## Ti3Fe (space group P63/mmc, #194)
r²SCAN results
density of states N(E) averaged over approximately E_F ± 0.2 eV: 1.173 states/eV per atom

## IrIn2 (space group Fm-3m, #225), at the lattice parameters of IrPb2
sX-LDA results
density of states N(E) averaged over approximately E_F ± 0.2 eV: 0.450 states/eV per atom
mean carrier speed at the Fermi energy: 9.509 10⁵ m/s